Computed values

Formula, Symmetry, Case, Method, Remark, Isotropic hyperfine constant a(²⁹Si) [MHz], ²⁹Si anisotropic HFCC A_aniso (A∥ = A_iso + 2A_aniso) [MHz]
4H-silicon carbide, -, "Ti–S defect pair (Ti_Si–S_C), 4H polytype, charge 0, spin 1, on the quasi-cubic site of C and the quasi-cubic site of Si, about C3v symmetry, nucleus: Si with 4 C at 1.81 to 1.91 Å, 3.17 Å from the atom with the most spin, mean of 6 alike", r2SCAN on HSE06 geometries, the isotropic part lacks core polarization, -7.40, -0.42
diamond cubic silicon, -, "Sn–Pt defect pair (Sn_Si–Pt_Si), charge -1, spin 1/2, about C1 symmetry, nucleus: Si with 1 Pt at 2.31 Å and 3 Si at 2.33 to 2.37 Å, 2.31 Å from the atom with the most spin", DFT-HSE06, "sensitive to the k-mesh; rough, as it's sensitive to the k-mesh; the isotropic part lacks core polarization", -119, -18.3
beta-Si3N4, P63/m, "C on N's site next to Si on N's site, charge +1, spin 1/2, on the N site with 3 Si at a mean 1.73 Å and the N site with 3 Si at a mean 1.73 Å, about C1 symmetry, nucleus: Si with 3 N at 1.69 to 1.70 Å and 1 Si at 2.32 Å, 2.32 Å from the atom with the most spin", DFT-HSE06, this charge is never the stable one; the isotropic part lacks core polarization, -97.5, -22.7